BiScO3 [R3c], -1.5% biaxial strain in the (0001) plane by PBEsol (remark: doubtful) → minimum first-shell coordination distance d_min of Bi 2.331 Å